formula & case & theory & remark & binding energy to the surface (negative if bound) [eV] \\
\hline
acetic acid adsorbed on Co(0001), with a full layer of H in fcc hollows & coverage 1.19 per nm², intact & vdW-DF2 & not checked against measurements & -0.30 \\